Simulation summary

With r²SCAN+D3(BJ)-ATM, we obtain for Ca_Sc (q = 0) in CaSc2In9 in #123 (24-atom simulation cell, with respect to the elemental phases) a formation energy of 0.05 eV.

With HSE06, we obtain for the (001) surface of Ca2GeS4 in Fddd (11.3 Å film) an E_vac − E_VBM of 6.79 eV.

With r²SCAN+D3(BJ), we obtain for the (10-10) face of Ca3RhIn3Ge2 in #189 (film 12.7 angstroms in thickness) a surface energy of 1.15 J/m2.

When MgSO4 (Cmcm) is measured, the density is 2.93 g/cm³. With r2SCAN, we obtain for MgSO4 in F-43m an a-axis lattice constant of 7.776 angstrom, a crystallographic density D_x of 1.700 g/cc, an average nearest-neighbor distance ⟨d_NN⟩ of 1.534 angstrom and an average distance from S to its 4 nearest neighbors of 1.460 angstrom.

With HSE06, we obtain for the (100) face of MgAgCu2 in #139 (film 5.8 angstroms in thickness) (remark: doubtful: the k-mesh, or the interpolation on it, may be too coarse) a workfunction of 4.03 eV.

Calculations on V_La (q = 0) in LaScFe2O6 in #146 (supercell of 40 atoms) with PBEsol+DMFT yield a largest screened d-shell local moment in the paramagnetic phase of 4.638 μ_B and a maximum short-time (τ = 0) d-shell moment of 4.674 μ_B.

Calculations on the (0001) face of Co2Ga2Sn in #164 (film 9.7 angstroms in thickness) with PBEsol yield a surface energy of 1.58 J/m2.

Calculations on Mo_V in Cu3VS4 in #121 (1 in every 4 substituted) with r2SCAN yield a cell spin magnetic moment of 1.001 μ_B and a highest spin moment of any atom of 0.609 μ_B.

With r²SCAN+D3(BJ), we obtain for AgSbSe3 in #12 (remark: doubtful: it includes the strain energy of another functional's geometry) a heat of formation of -0.13 eV/atom.

With LDA (VWN), we obtain for Ti2ZnN MAX phase a mean density of states in a window of roughly ±0.4 eV centred on E_F of 0.568 states/eV per atom.

Calculations on Ca2Mg5Y in #139 with PET-OMAD-S (machine-learned potential) yield a heat of formation of -0.07 eV/atom.

With GW (G0W0@r²SCAN), we obtain for I_i (q = 0) in AgTlI2 in #140 (supercell of 32 atoms) a calculated maximum bandgap in the neighbourhood of the Fermi energy of 1.296 eV and a calculated E_LUMO − E_HOMO of 1.296 eV.

Calculations on the (100) face of strontium dioxide in #71 (film 10.5 angstroms in thickness) with r²SCAN+rVV10 yield a calculated energy gap of 2.11 eV.

Calculations on the (010) face of MgCd2SSe2 in #44 (film 12.6 angstroms in thickness) with HLE17 yield an E_vac − E_VBM of 7.42 eV.

With v2-sregTM, we obtain for V_Zr (q = 0) in Zr2Zn3 in #127 (supercell of 30 atoms) a mean density of states in a window of roughly ±0.4 eV centred on E_F of 0.668 states/eV per atom.

Calculations on Zr2VAuN in #123 with SevenNet-l3i5 (machine-learned potential) yield a bulk modulus B_0 of 141 GPa.

With r²SCAN+rVV10, we obtain for a sheet of PbMn2I6 in C2/m (1 layer) a magnetic moment per atom of 1.11 μB per atom.

With HISS, we obtain for V substituting for Nb in Na2NbF6 in P42/mnm (1 in 4) a cell spin magnetic moment of 3.653 μ_B and a highest spin moment of any atom of 1.649 μ_B.

Calculations on the (001) surface of CsAgCl2 in Cmcm (11.1 Å film) with PET-OMat-S (machine-learned potential) yield a surface energy of 0.10 J/m2.

Calculations on the (110) face of Co3Cu in #123 (film 7.0 angstroms in thickness) with PBEsol yield a workfunction of 4.77 eV.

Calculations on Br_Se (site 2 of 2) in ordered ZnS0.25Se0.25Te0.5 in #160 (1 in every 6 substituted) with HSE06 yield a calculated E_LUMO − E_HOMO of 0.000 eV.

Calculations on the (001) face of Ca3TaN3 in #63 (film 10.2 angstroms in thickness) with HSE06 yield a surface energy of 0.77 J/m2.

With r²SCAN+rVV10, we obtain for CaPt4Si2 in #136 a mean density of states in a window of roughly ±0.4 eV centred on E_F of 0.401 states/eV per atom.

Calculations on LaCdInGaAl4 in P4mm with WC (remark: doubtful: the cell and its end members may not have kept one structure) yield an E_mix (ref. LaCdGa2Al4 and LaCdIn2Al4, both P4/mmm) of 3.258 meV atom⁻¹.

With HISS, we obtain for a film with its surfaces parallel to the (010) planes of MgOsO4 (thickness ≈ 13 Å, indexed as {110} in the underlying tetragonal cell, S substituted for the outermost O) a calculated energy gap of 0.00 eV.

Calculations on the (10-11) surface of Sn4Bi2P in R-3m (11.0 Å film) with vdW-DF-cx yield a surface energy of 0.61 J/m2.

Calculations on Zr6Fe7 in #166 with r2SCAN yield a magnetic moment per atom of 0.84 μB per atom.

With PET-OMat-S (machine-learned potential), we obtain for NiIn6Bi2 in #189 (remark: without LO-TO splitting) a highest-frequency Γ mode without LO–TO splitting of 130 cm-1.

Calculations on the (311) face of RuRh3 in #221 (film 9.1 angstroms in thickness) with mBEEF yield a mean density of states in a window of roughly ±0.2 eV centred on E_F of 1.459 states/eV per atom.

Calculations on Gd substituting for V in ZnV2O4 in I41/amd (1 in 8) with HSE06 (remark: not the ground state) yield a cell spin magnetic moment of 21 μ_B and a highest spin moment of any atom of 6.909 μ_B.

With HSEsol, we obtain for ordered NbCoSi0.75Ge0.25 in #215 (remark: doubtful: it includes the strain energy of another functional's geometry) an E_mix (ref. NbCoGe and NbCoSi, both F-43m) of 0.481 meV atom⁻¹.

With r²SCAN+SOC, we obtain for V_Mg (q = 0) (site 2 of 5) in CaMg14Zr in #123 (supercell of 32 atoms) a mean density of states in a window of roughly ±0.4 eV centred on E_F of 0.568 states/eV per atom.